{"compound": "a single Ru adatom on Cu(111) with Pt in a quarter of its top layer", "method": "transition-state theory on r²SCAN+rVV10", "remark": "not checked against measurements; the added element's arrangement is assumed", "k_hop per path along the easiest direction (T = 25 °C) [s⁻¹]": 1e+10, "k_hop per path along the easiest direction (T = 100 °C) [s⁻¹]": 2.9e+10, "k_hop per path along the easiest direction (T = 250 °C) [s⁻¹]": 9.9e+10}
{"compound": "Mo monomer on a monolayer of Pt strained pseudomorphically to Ru(0001)", "method": "transition-state theory on r²SCAN+rVV10", "remark": "not checked against measurements; the added element's arrangement is assumed", "k_hop per path along the easiest direction (T = 25 °C) [s⁻¹]": 1.4e+10, "k_hop per path along the easiest direction (T = 100 °C) [s⁻¹]": 3.8e+10}
{"compound": "lone Mo adatom on an Ag-doped Mo(110) surface (1/4 of top-layer sites substituted)", "method": "transition-state theory on r²SCAN+rVV10", "remark": "not checked against measurements; the added element's arrangement is assumed", "k_hop per path along the easiest direction (T = 25 °C) [s⁻¹]": 2.8e-14, "k_hop per path along the easiest direction (T = 100 °C) [s⁻¹]": 5.8e-09, "k_hop per path along the easiest direction (T = 250 °C) [s⁻¹]": 0.0065, "k_hop per path along the easiest direction (T = 400 °C) [s⁻¹]": 15}
{"compound": "single Mo adatom on the Co(0001) surface whose outermost layer is one-quarter Mg", "method": "transition-state theory on RPBE", "remark": "not checked against measurements; the adatom is metastable, as it's lower once it enters or rearranges the surface; the added element's arrangement is assumed", "k_hop per path along the easiest direction (T = 25 °C) [s⁻¹]": 1.4e-11, "k_hop per path along the easiest direction (T = 100 °C) [s⁻¹]": 7.9e-07, "k_hop per path along the easiest direction (T = 250 °C) [s⁻¹]": 0.20, "k_hop per path along the easiest direction (T = 400 °C) [s⁻¹]": 200}
{"compound": "Mo monomer on a monolayer of Nb strained pseudomorphically to W(110)", "method": "transition-state theory on r²SCAN+rVV10", "remark": "not checked against measurements; the added element's arrangement is assumed", "k_hop per path along the easiest direction (T = 25 °C) [s⁻¹]": 1.1e+07, "k_hop per path along the easiest direction (T = 100 °C) [s⁻¹]": 1.3e+08, "k_hop per path along the easiest direction (T = 250 °C) [s⁻¹]": 2e+09, "k_hop per path along the easiest direction (T = 400 °C) [s⁻¹]": 9.2e+09}
{"compound": "a single Rh adatom on Rh(111) with Ag in a quarter of its top layer", "method": "transition-state theory on r²SCAN+rVV10 with PBEsol's prefactor", "remark": "not checked against measurements; functionals disagree on its spin; the slab's magnetism may be an artefact; the added element's arrangement is assumed", "k_hop per path along the easiest direction (T = 25 °C) [s⁻¹]": 0.011, "k_hop per path along the easiest direction (T = 100 °C) [s⁻¹]": 8.3, "k_hop per path along the easiest direction (T = 250 °C) [s⁻¹]": 16000, "k_hop per path along the easiest direction (T = 400 °C) [s⁻¹]": 1e+06}
{"compound": "a single W adatom on Ir(111) under 3% of biaxial compression", "method": "transition-state theory on PBEsol with r²SCAN+rVV10's prefactor", "remark": "not checked against measurements", "k_hop per path along the easiest direction (T = 25 °C) [s⁻¹]": 460, "k_hop per path along the easiest direction (T = 100 °C) [s⁻¹]": 43000, "k_hop per path along the easiest direction (T = 250 °C) [s⁻¹]": 7.7e+06, "k_hop per path along the easiest direction (T = 400 °C) [s⁻¹]": 1.4e+08}